Calculated properties

thermal ALD of HfSi on Si-terminated HfSi(210) (axes b < c < a) from HfCpCl3, then SiH4 (doses: 10 Pa for 2 s then 100 Pa for 10 s, with 5 s purges) was studied in a mean-field microkinetic model on rev-vdW-DF2 (worse than guessing on published processes) (remark: this model missed its lab check; the model has no sink for the precursor's carbon, so any that stays limits growth; no growth of HfSi, with solid SiC favoured; that may be false, as this functional puts deposition too far uphill), where its net growth per cycle (GPC) of Hf at 400 °C equals 0.00 atoms/nm² and its net growth per cycle (GPC) of Si at 400 °C equals 0.00 atoms/nm².